{"formula": "gas-phase reaction GeMe3(Me-amd) → GeMe3 + Me-amd", "case": "Me-amd: N,N'-dimethylacetamidinato", "xc": "PBE0-D3(BJ)", "remark": "not checked against measurements", "bond dissociation enthalpy at 298 K [kJ/mol]": 314.2, "reaction entropy at 298 K and 1 bar [J/(mol K)]": 192}
{"formula": "H_i defect in amorphous In-Zn oxide, cation ratio In:Zn = 1:1", "case": "sample #6 (162 atoms), Fermi level at the CBM, relative to ½H₂", "xc": "HSE06", "remark": "a learned potential made the glass; not checked against measurements", "formation energy at the most stable site (charge +1) [eV]": -1.21, "formation energy at the most stable site (charge -1, counting only the hydride at -1) [eV]": 0.55}